With PBEsol, we obtain for InGaAl2Sb4 [I-42m, No. 121] a Vickers hardness (empirical estimate) of 4.086 GPa, a longitudinal speed of sound in a polycrystal of 4.180 km/s, a transverse speed of sound in a polycrystal of 2.334 km/s and an elastic Debye temperature of 248.1 K.

With r2SCAN, we obtain for In3GaSbP3 [R3m] a Vickers hardness (empirical estimate) of 5.078 GPa, a longitudinal speed of sound in a polycrystal of 4.687 km/s, a transverse speed of sound in a polycrystal of 2.609 km/s and an elastic Debye temperature of 290.4 K.

With PBEsol, we obtain for Ga4SbAs3 [P-43m, No. 215] a Vickers hardness (empirical estimate) of 5.692 GPa, a longitudinal speed of sound in a polycrystal of 4.593 km/s, a transverse speed of sound in a polycrystal of 2.647 km/s and an elastic Debye temperature of 302.8 K.

With PBE, we obtain for Al4PSbAs2 [Cm, No. 8] a Vickers hardness (empirical estimate) of 5.710 GPa, a longitudinal speed of sound in a polycrystal of 5.735 km/s, a transverse speed of sound in a polycrystal of 3.288 km/s and an elastic Debye temperature of 375.1 K.

Calculations on Ge7C [P-43m, No. 215] with PBE yield a Vickers hardness (empirical estimate) of 7.363 GPa, a longitudinal speed of sound in a polycrystal of 5.143 km/s, a transverse speed of sound in a polycrystal of 3.052 km/s and an elastic Debye temperature of 366.9 K.

Calculations on B6P5N [P31m] with PBEsol yield a Vickers hardness (empirical estimate) of 26.74 GPa, a longitudinal speed of sound in a polycrystal of 11.75 km/s, a transverse speed of sound in a polycrystal of 7.576 km/s and an elastic Debye temperature of 1131 K.

With PBE, we obtain for GaAl5As5P [Pmm2, No. 25] a Vickers hardness (empirical estimate) of 6.227 GPa, a longitudinal speed of sound in a polycrystal of 5.818 km/s, a transverse speed of sound in a polycrystal of 3.359 km/s and an elastic Debye temperature of 389.8 K.

Calculations on GaAlInP2As [Cm] with PBEsol yield a Vickers hardness (empirical estimate) of 5.951 GPa, a longitudinal speed of sound in a polycrystal of 5.445 km/s, a transverse speed of sound in a polycrystal of 3.045 km/s and an elastic Debye temperature of 356.5 K.